Calculations on trigonal Sn₂Ge₇Si₃ (No. 156) (strained +3% in shear between [11̄00] and [112̄0]) with PET-OMat-S (machine-learned potential) yield a softest optical mode frequency at q = 0 (negative if unstable) of 34.70 cm⁻¹.